{"compound": "Ru3Ga4", "space_group": "C2/m", "system": "(001) surface, 9.6 Å film", "method": "DFT (PBE)", "work function φ [eV]": 4.25}
{"compound": "AlCu3In2O6", "system": "(100) film, about 14 Å thick (on the ordered crystal's own axes)", "method": "hybrid DFT (HSE06)", "electron affinity (EA) [eV]": 5.26}
{"compound": "Al3As3Ga3P2Sb", "space_group": "P31m", "method": "DFT (PBEsol)", "B0 [GPa]": 72}
{"compound": "CrNbP2W2", "space_group": "P4mm", "system": "(1 1 0) surface, 6.8 Å film", "method": "DFT (r2SCAN)", "remark": "doubtful: it includes the strain energy of another functional's geometry", "surface energy [J m-2]": 1.71}
{"compound": "NbWS4", "space_group": "P-6m2", "system": "neutral S vacancy (next to 3 Nb), 24-atom cell, from the pure elements", "method": "vdW-DF-C09", "remark": "doubtful: it includes the strain energy of another functional's geometry", "E_form [eV]": 3.15}
{"compound": "SnGeSi3", "space_group": "R3m", "system": "In substituting for Sn (site 2 of 2), 1 in 6", "method": "DFT (r2SCAN)", "density of states within about 0.4 eV of the Fermi energy [states/eV per atom]": 0.078}
{"compound": "layered CoLiO2", "space_group": "R-3m", "system": "(11-20) surface, 8.4 Å film", "method": "DFT (PBEsol)", "work function φ [eV]": 4.37, "measured": "CoLiO2 (R-3m): work function = 4.36 eV (p-type)"}
{"compound": "Ru", "system": "(0001) film, about 9 Å thick", "method": "DFT (PBE)", "work function φ [eV]": 5.01}